Computed values

Task: estimate the r²SCAN result for NiAuSe$_2$ (P6$_3$/mmc, #194).
Answer: E$_{form}$ -0.24 eV/atom

Task: estimate the r²SCAN result for MnInZrSe$_3$ (Cmcm, #63).
Answer: E$_{form}$ -1.02 eV/atom

Experimentally, ZnSb (Pbca) has a formation enthalpy of -3.5 kcal/mol (298 K).
Q: What does r2SCAN+rVV10 give for zinc monoantimonide (P$\bar{1}$, #2)?
A: The E$_{form}$ is -0.03 eV/atom.

Q: What does r²SCAN give for Li$_8$AuCd$_3$ (Cm, #8)?
A: The E$_{form}$ is -0.26 eV/atom.

Task: estimate the r2SCAN+U+rVV10 result for Na$_5$CrBr$_8$ (Cmmm, #65).
Answer: E$_{form}$ -1.55 eV/atom

Task: estimate the r²SCAN result for SrNi$_2$IrGa$_4$ (R$\bar{3}$m, #166).
Answer: E$_{form}$ -0.43 eV/atom

Task: estimate the r2SCAN+rVV10 result for PbSCl (C2/m).
Answer: E$_{form}$ -0.92 eV/atom

Task: estimate the r²SCAN result for V11Ir (Immm).
Answer: E$_{form}$ -0.21 eV/atom

Q: What does r²SCAN give for Pt$_6$Cu$_5$ (P$\bar{1}$, #2)?
A: The E$_{form}$ is -0.12 eV/atom.

Q: What does r²SCAN give for SrAg$_3$Ga$_2$ (P6/mmm, #191)?
A: The E$_{form}$ is -0.23 eV/atom.

As measured, CuAsSe2 (phase not stated) has a formation enthalpy of -73.8 kJ/mol (298 K, EMF).
Q: What does r2SCAN+rVV10 give for CuAsSe$_2$ (Cm, #8)?
A: The E$_{form}$ is -0.05 eV/atom.

Task: estimate the r2SCAN+U result for ZnMnTa$_2$O$_8$ (C2, #5).
Answer: E$_{form}$ -2.56 eV/atom

Q: What does r2SCAN+rVV10 give for C15H21BrO (P21)?
A: The E$_{form}$ is -0.12 eV/atom.

Q: What does r²SCAN give for LuNiGa$_2$ (Cmcm, #63)?
A: The E$_{form}$ is -0.68 eV/atom.

Q: What does r²SCAN give for Mo4Rh3Ir2 (C2/m)?
A: The E$_{form}$ is -0.20 eV/atom.

Q: What does r²SCAN give for Y5P4S (I4/m)?
A: The E$_{form}$ is -2.01 eV/atom.